{"compound": "Nb₂TaMo₄", "space_group": "R3m", "method": "r2SCAN", "atomic volume [A^3/atom]": 17}